Calculated properties

crystal, symmetry, system, method, remark, result
"OH-terminated m-HfO₂(-111) (terminal OH: 2.3 nm⁻², bridging OH: 2.3 nm⁻²)", -, "C atom (bonded to 3 H and C; one of 2 alike) of intact adsorbed iPrOH, surface coverage 0.76 nm⁻²", r2SCAN+rVV10, -, carbon–hydrogen bond length 1.09 angstrom; C–C bond length 1.52 angstrom; perpendicular height above the outermost heavy atom of the adsorbate-free substrate 2.5 angstrom
Σ79 (10 7 3)[-111] symmetric tilt grain boundary in fcc Cu, -, -, DFT-r2SCAN, -, "largest cavity radius, center to nearest nucleus 2.02 angstrom"
the reaction CH3CH2OH* → CH2CH2OH* + H* on Rh(111) precovered with 9.9 CO per nm², -, 1.01 nm² cell, harmonic transition-state theory on RPBE//rev-vdW-DF2, -, "log10 kb (s⁻¹ per site, unit coverages) at 300 °C 10.1"
rutile SnO₂, "P4₂/mnm, No. 136", "Zn_Sn center, charge state -2, free-carrier scattering neglected, defect concentration 1 × 10²⁰ cm⁻³, directionally averaged", r2SCAN + T-matrix and Boltzmann transport, this method missed its lab check on dopants that give free carriers; the change in the bonds probably reaches beyond the atoms calculated, lattice thermal conductivity at 300 K with defect scattering from the mass difference only 43.5 W/mK
trifluoroacetylacetone (enol) adsorbed on bare anatase TiO2(101), -, "coverage 0.86 per nm², intact", ωB97M-V//r2SCAN+rVV10, not checked against measurements, E_ads (negative for stable adsorption) -1.31 eV
3C-SiC, -, Rh_Si center, DFT-HSE06, a lower state may be missing; a further charge may be stable, maximum stable charge state 1 e
fluorinated α-Al₂O₃ (0001) surface with an F coverage of 10.2 nm⁻², -, "ligand transfer F* + SiCl2(CH3)2 → Cl* + SiFCl(CH3)2, which hands Cl to a top Al atom (originally bonded to 2 O and 2 F), 1.37 nm² surface cell", RPBE//r2SCAN+rVV10, not checked against measurements; the starting site has a lower form, adsorption energy before reaction (negative if bound) 0.22 eV; ΔEr from isolated reactants to desorbed products -0.16 eV; E(adsorbed products) − E(separated reactants) 0.50 eV; reaction energy of the product desorption step -0.66 eV
gas-phase dissociative ionization e⁻ + GaMe2(NH2) → GaMe2 + NH2⁺ + 2 e⁻, -, -, ωB97M-V//ωB97X-D3(BJ), not checked against measurements, 0 K thermochemical limit for the reaction 15.09 eV